Simulation summary

A neutral arsenic vacancy (VAs) in NaCuAs (sodium copper arsenide) (P63/mmc) (24-atom supercell) was studied in DFT (PBE), where its average outward breathing displacement of the defect's nearest neighbours equals 0.351 Å and its maximum host-atom displacement Δr_max equals 0.351 Å.
Within DFT (PBE), a neutral silver vacancy (VAg) (site 1 of 2) in Ag3Zn3Ge2 (silver zinc germanide) (Pmm2) (32-atom supercell) is found to have an average outward breathing displacement of the defect's nearest neighbours of -0.050 Å and a maximum host-atom displacement Δr_max of 0.140 Å.
A neutral scandium vacancy (VSc) in zinc-blende scandium nitride (32-atom supercell) was studied in r2SCAN meta-GGA, where its average outward breathing displacement of the defect's nearest neighbours equals 0.326 Å and its maximum host-atom displacement Δr_max equals 0.326 Å.
A neutral thallium vacancy (VTl) (next to 1 Al, 9 Mg and 2 Tl) in Mg17Tl6Al6 intermetallic (C2) (29-atom supercell) was studied in DFT-LDA, where its average outward breathing displacement of the defect's nearest neighbours equals -0.139 Å and its maximum host-atom displacement Δr_max equals 1.153 Å.
A neutral germanium vacancy (VGe) (4-fold site) in Ge2SiN4 (Imma) (28-atom supercell) was studied in DFT (PBEsol), where its average outward breathing displacement of the defect's nearest neighbours equals 0.253 Å and its maximum host-atom displacement Δr_max equals 0.415 Å.
Neutral germanium on the silicon site (GeSi) in ordered Ge0.5Si0.5O2 (Cmmm) (24-atom supercell) was studied in DFT (PBEsol), where its average outward breathing displacement of the defect's nearest neighbours equals 0.066 Å and its maximum host-atom displacement Δr_max equals 0.081 Å.
Within DFT-LDA, a neutral oxygen vacancy (VO) (next to 2 Nb and 1 Ti) in TiNbO4 (titanium niobium oxide) (Cmmm) (24-atom supercell) is found to have an average outward breathing displacement of the defect's nearest neighbours of -0.123 Å and a maximum host-atom displacement Δr_max of 0.195 Å.
A neutral selenium vacancy (VSe) (site 2 of 2) in ordered NbS1.5Se0.5 (P3m1) (36-atom supercell) was studied in PBE+D3(BJ), where its average outward breathing displacement of the defect's nearest neighbours equals 0.176 Å and its maximum host-atom displacement Δr_max equals 0.529 Å.
A neutral O vacancy (next to 1 Hf and 1 Ti) in Pb2HfTiO6 (Cm) (30-atom cell) was studied in DFT (PBE), where its average outward breathing displacement of the defect's nearest neighbours equals 0.141 Å and its maximum host-atom displacement Δr_max equals 0.252 Å.
Neutral indium on the gallium site (InGa) in In2GaAlP4 (indium gallium aluminum phosphide) (Pmm2) (32-atom supercell) was studied in DFT (PBE), where its average outward breathing displacement of the defect's nearest neighbours equals 0.143 Å and its maximum host-atom displacement Δr_max equals 0.144 Å.
Within DFT (PBEsol), a neutral nitrogen vacancy (VN) (site 1 of 4) in Al2TaNbN4O2 (P1) (30-atom supercell) is found to have an average outward breathing displacement of the defect's nearest neighbours of -0.101 Å and a maximum host-atom displacement Δr_max of 0.202 Å.
Within r2SCAN meta-GGA, a neutral oxygen vacancy (VO) (site 1 of 6) in MgCd2Zn3O6 (magnesium cadmium zinc oxide) (Cm) (36-atom supercell) is found to have an average outward breathing displacement of the defect's nearest neighbours of -0.156 Å and a maximum host-atom displacement Δr_max of 0.333 Å.
Within DFT (PBE), a neutral boron vacancy (VB) (site 2 of 2) in B4AlSb5 (Cm) (30-atom supercell) is found to have an average outward breathing displacement of the defect's nearest neighbours of -0.099 Å and a maximum host-atom displacement Δr_max of 0.236 Å.
Within r2SCAN meta-GGA, neutral antimony on the gallium site (SbGa) in GaAl2Sb3 (gallium aluminum antimonide) (P3m1) (24-atom supercell) is found to have an average outward breathing displacement of the defect's nearest neighbours of 0.257 Å and a maximum host-atom displacement Δr_max of 0.321 Å.
Neutral cadmium on the magnesium site (CdMg) in ordered Mg0.5Cd0.5Se (I-42d) (32-atom supercell) was studied in DFT (PBEsol), where its average outward breathing displacement of the defect's nearest neighbours equals 0.059 Å and its maximum host-atom displacement Δr_max equals 0.060 Å.
Within DFT (PBEsol), a neutral nitrogen vacancy (VN) (next to 3 W and 2 Zr) in ZrWN2 (zirconium tungsten nitride) (P-6m2) (32-atom supercell) is found to have an average outward breathing displacement of the defect's nearest neighbours of 0.057 Å and a maximum host-atom displacement Δr_max of 0.138 Å.
Within DFT (PBEsol), a neutral O vacancy (next to 2 Nb) in CsNbWO6 (Imma) (36-atom cell) is found to have an average outward breathing displacement of the defect's nearest neighbours of 0.148 Å and a maximum host-atom displacement Δr_max of 0.227 Å.
Neutral germanium on the tellurium site (GeTe) (next to 3 Sc) in Ge2Sc2Te5 (P-3m1) (36-atom supercell) was studied in rev-vdW-DF2, where its average outward breathing displacement of the defect's nearest neighbours equals 0.102 Å and its maximum host-atom displacement Δr_max equals 0.115 Å.
Within r2SCAN meta-GGA, a neutral nitrogen vacancy (VN) (next to 6 Sc) in ordered Sc0.5Al0.5N (R-3m) (32-atom supercell) is found to have an average outward breathing displacement of the defect's nearest neighbours of 0.042 Å and a maximum host-atom displacement Δr_max of 0.043 Å.
A neutral O vacancy (next to 1 Li, 1 Mn and 1 V) in Li2MnFeV2O8 (C2/m) (42-atom cell) was studied in DFT (PBEsol), where its average outward breathing displacement of the defect's nearest neighbours equals 0.048 Å and its maximum host-atom displacement Δr_max equals 0.120 Å.
Within r2SCAN+D3(BJ), a neutral S-on-Se antisite (site 3 of 3) in In3GaSe3S (P3m1) (32-atom cell) is found to have an average outward breathing displacement of the defect's nearest neighbours of -0.028 Å and a maximum host-atom displacement Δr_max of 0.028 Å.
A neutral sulfur vacancy (VS) (site 1 of 2) in Zn6S2Se3Te (P3m1) (36-atom supercell) was studied in DFT (PBEsol), where its average outward breathing displacement of the defect's nearest neighbours equals -0.201 Å and its maximum host-atom displacement Δr_max equals 0.726 Å.
A neutral nitrogen vacancy (VN) in CdZnC4N4S4 (I-4) (28-atom supercell) was studied in DFT (PBEsol), where its average outward breathing displacement of the defect's nearest neighbours equals -0.790 Å and its maximum host-atom displacement Δr_max equals 0.871 Å.
A neutral Mg vacancy in half-Heusler LiMgBi (F-43m) (24-atom cell) was studied in DFT (PBEsol), where its average outward breathing displacement of the defect's nearest neighbours equals -0.149 Å and its maximum host-atom displacement Δr_max equals 0.149 Å.